First-principles data

Compound  Case  Method  Remark  Rh 3d5/2 binding energy (referenced to the Fermi level, calibrated to one measured line) [eV]  ΔBE(Rh 3d5/2) vs. the substrate peak [eV]  Initial-state contribution to the Rh 3d5/2 core-level shift relative to the substrate peak [eV]  Relaxation contribution to the Rh 3d5/2 chemical shift with respect to the substrate peak [eV]
bare Rh(111)  surface Rh atom (bonded to 9 Rh, and to N of the adsorbate; 0.3 Å above the adsorbate-free surface's top heavy atom; one of 4 alike) beside reacted Ta(NMe2)5 (split into C8H24N4Ta (on Rh) and C2H6N (on Rh)), coverage 1.01 per nm²  r2SCAN ΔSCF on r2SCAN+rVV10 geometries  its lab check passed, but had no case like this; other products may be lower  307.11  -0.11  -0.28  0.17